Calculated properties

At the r2SCAN level, a slab cut parallel to the (100) plane of Cu1 Hf1 Pt2 (~8 Å thick ({110} of the parent tetragonal lattice), outermost Cu replaced by Zn) shows a workfunction of 4.63 eV.
According to BEEF-vdW, a (110) film of NbNi2Sn (about 11 Å thick, with Ge for the outermost Sn) has a workfunction of 4.75 eV.
According to HSE06, the orthorhombic Au3 La3 Mg2 Sn1 (010) surface in Amm2, no. 38 (13.1 Å thick film) has a workfunction of 3.00 eV.
According to r2SCAN+rVV10, the orthorhombic Al4 Hf1 Ni2 Y1 (010) surface in Amm2, no. 38 (6.1 Å thick film) has a workfunction of 4.25 eV.
According to PBEsol, a slab cut parallel to the (110) plane of Cu1 Ti1 Zr1 (approximately 9 Å thick, with Ag on the outermost Cu sites) has a workfunction of 4.08 eV.
According to r2SCAN, the tetragonal Al2 Rh2 Sr1 (100) surface in P4/nmm, no. 129 (6.5 Å thick film) has a workfunction of 3.72 eV.
At the BEEF-vdW level, a free-standing 2D crystal of rhombohedral S8 Ta1 Zr3 in R-3m, no. 166 (1-layer) shows a workfunction of 5.53 eV.
According to LDA, the tetragonal ordered Sn0.5Ge3.5C (100) surface in I-4m2, no. 119 (7.4 Å thick film) has a workfunction of 4.59 eV.
At the PBEsol+D3 level, bismuth on the tellurium site (next to 3 Ga) in a sheet of Ga4 In2 S3 Te3 (on 1 of 9 sublattice sites) (remark: doubtful) shows a workfunction of 5.41 eV.
According to PBEsol, a slab cut parallel to the (100) plane of Co1 Ir3 (approximately 8 Å thick, with Fe on the outermost Co sites) has a workfunction of 5.36 eV.
According to LDA, the hexagonal N2 O1 Sn1 Ti4 (11-20) surface in P-6m2, no. 187 (6.1 Å thick film) has a workfunction of 3.74 eV.
At the r2SCAN level, the (11-20) surface of FePt2Ni2 in R3m (5.3 Å film) shows a workfunction of 4.69 eV.